According to DFT-PBEsol, Ta substituting for Os in pyrite-type OsS2 (Pa-3) (12.5% Ta) has a theoretical gap between the highest occupied and lowest unoccupied levels of 0.000 eV.

According to PBE+D3(BJ), a Ga-on-Sn substitution (site 1 of 2) in Sn2TiHfS8 (P3m1, trigonal) (1 in every 6 substituted) has a theoretical gap between the highest occupied and lowest unoccupied levels of 0.000 eV.

At the DFT-PBE level, a Pb-on-Al substitution (4-fold site) in Al3Cs (F222, orthorhombic) (1 in every 18 substituted) shows a theoretical gap between the highest occupied and lowest unoccupied levels of 0.000 eV.

At the DFT-PBEsol level, a N-on-O substitution in CuYOS (Pmm2, orthorhombic) (biaxially strained by +1.6% in the ordered crystal's own (001) plane, 1 out of 8) shows a theoretical gap between the highest occupied and lowest unoccupied levels of 0.000 eV.

According to AM05, an Al-on-Ge substitution (site 6 of 6) in Ge6S3Se2Te (P3m1, trigonal) (16.7% Al doping) has a theoretical gap between the highest occupied and lowest unoccupied levels of 0.000 eV.

According to DFT-PBE, a neutral vacant C site (next to 4 Si) in SnSiC2 (P3m1, trigonal) (32 atoms/cell) has a theoretical gap between the highest occupied and lowest unoccupied levels of 0.098 eV.

At the revTPSS level, ZrSiS (P4/nmm, tetragonal) (-2.4% biaxial strain in the (001) plane) shows a theoretical gap between the highest occupied and lowest unoccupied levels of 0.000 eV.

At the HSE06@PBE level, neutral F in an interstitial position in hexagonal GeO2 (27 atoms/cell) shows a theoretical gap between the highest occupied and lowest unoccupied levels of 2.560 eV, a total spin magnetic moment of the cell of 1 μB and a maximum local spin moment of 0.368 μB.

According to PBE0, a neutral vacant As site in B2AsSb (R3m, rhombohedral) (28 atoms/cell) has a theoretical gap between the highest occupied and lowest unoccupied levels of 0.000 eV, a total spin magnetic moment of the cell of 1 μB and a maximum local spin moment of 0.227 μB.

At the revPBE level, a Se-on-As substitution (next to 3 Al and 1 Ga) in AlGa2As2Sb (P3m1, trigonal) (1 in every 8 substituted) shows a theoretical gap between the highest occupied and lowest unoccupied levels of 0.000 eV.

According to PBE+D3, zinc-blende InAs (F-43m) has a theoretical gap between the highest occupied and lowest unoccupied levels of 0.000 eV.

According to revPBE+D3(BJ), a neutral vacant In site (site 1 of 3) in GaIn3N4 (P3m1, trigonal) (32 atoms/cell) has a theoretical gap between the highest occupied and lowest unoccupied levels of 0.000 eV.